{"compound": "Ca₈Pd₃Au", "space_group": "P422", "method": "r2SCAN", "crystal density [g/cc]": 4.125, "mean nearest-neighbour (NN) spacing [Å]": 3.072, "average nearest-neighbor distance at the 10-coordinate Au site [Å]": 3.151}
{"compound": "YZn₃Ni₂", "space_group": "Cmmm", "method": "r2SCAN", "crystal density [g/cc]": 7.389, "mean nearest-neighbour (NN) spacing [Å]": 2.535, "unit-cell edge length a [Å]": 5.112, "unit cell dimension b [Å]": 8.907, "length of lattice vector c [Å]": 3.972, "average nearest-neighbor distance at the 8-coordinate Ni site [Å]": 2.505}
{"compound": "Zn₃S₂Se", "space_group": "Imm2", "method": "r2SCAN", "crystal density [g/cc]": 4.564, "mean nearest-neighbour (NN) spacing [Å]": 2.351, "unit-cell edge length a [Å]": 3.875, "unit cell dimension b [Å]": 11.63, "length of lattice vector c [Å]": 5.478, "average nearest-neighbor distance at the 4-coordinate Zn site [Å]": 2.374}
{"compound": "ZrGeS3Te", "space_group": "P3m1", "method": "r2SCAN+rVV10", "crystal density [g/cc]": 4.632, "mean nearest-neighbour (NN) spacing [Å]": 2.555, "unit-cell edge length a [Å]": 3.609, "length of lattice vector c [Å]": 12.32, "average nearest-neighbor distance at the 6-coordinate Ge site [Å]": 2.474}
{"compound": "Cd₃Pd₃Zn₂", "space_group": "Immm", "method": "r2SCAN", "crystal density [g/cc]": 10.04, "mean nearest-neighbour (NN) spacing [Å]": 2.724, "unit-cell edge length a [Å]": 3.755, "unit cell dimension b [Å]": 4.147, "length of lattice vector c [Å]": 16.72, "avg. distance from Cd to its 12 NNs [Å]": 2.872}
{"compound": "Pd₈Ag", "space_group": "I4/mmm", "method": "r2SCAN", "crystal density [g/cc]": 11.68, "mean nearest-neighbour (NN) spacing [Å]": 2.767, "unit-cell edge length a [Å]": 8.327, "length of lattice vector c [Å]": 3.935, "avg. distance from Pd to its 12 NNs [Å]": 2.777}
{"compound": "PbZn₂HgSe₂Te₂", "space_group": "Cm", "method": "PBEsol", "crystal density [g/cc]": 6.872, "mean nearest-neighbour (NN) spacing [Å]": 2.579, "unit-cell edge length a [Å]": 15.65, "unit cell dimension b [Å]": 4.223, "length of lattice vector c [Å]": 7.112, "β (conventional cell) [°]": 102.0}
{"compound": "K4OBrI", "space_group": "I4mm", "method": "HSE06", "crystal density [g/cc]": 2.667, "mean nearest-neighbour (NN) spacing [Å]": 2.851, "unit-cell edge length a [Å]": 5.244, "length of lattice vector c [Å]": 17.17, "mean first-shell distance at the K site [Å]": 2.603}
{"compound": "CaYCuSe₃", "space_group": "Cmcm", "method": "HSE06", "crystal density [g/cc]": 5.084, "mean nearest-neighbour (NN) spacing [Å]": 2.613, "unit-cell edge length a [Å]": 4.004, "unit cell dimension b [Å]": 13.20, "length of lattice vector c [Å]": 10.62, "average nearest-neighbor distance at the 6-coordinate Ca site [Å]": 3.037}
{"compound": "ZrSnS₄", "space_group": "P3̄m1", "system": "2/2 SL", "method": "r2SCAN+D3(BJ)", "crystal density [g/cc]": 4.104, "mean nearest-neighbour (NN) spacing [Å]": 2.566, "unit-cell edge length a [Å]": 3.665, "length of lattice vector c [Å]": 23.53, "avg. distance from Sn to its 6 NNs [Å]": 2.570, "avg. distance from Zr to its 6 NNs [Å]": 2.561}
{"compound": "BaCaNi2Ru2Ge4", "space_group": "C222", "method": "r2SCAN", "crystal density [g/cc]": 6.938, "mean nearest-neighbour (NN) spacing [Å]": 2.568, "unit-cell edge length a [Å]": 5.761, "unit cell dimension b [Å]": 11.32, "length of lattice vector c [Å]": 5.779, "avg. distance from Ca to its 16 NNs [Å]": 3.380}
{"compound": "Ti₄SnGeAs₂Te₄", "space_group": "I4̄2m", "method": "r2SCAN+D3(BJ)", "crystal density [g/cc]": 7.185, "mean nearest-neighbour (NN) spacing [Å]": 2.785, "unit-cell edge length a [Å]": 5.459, "length of lattice vector c [Å]": 16.18, "avg. distance from Ge to its 8 NNs [Å]": 2.731, "avg. distance from Sn to its 8 NNs [Å]": 2.784}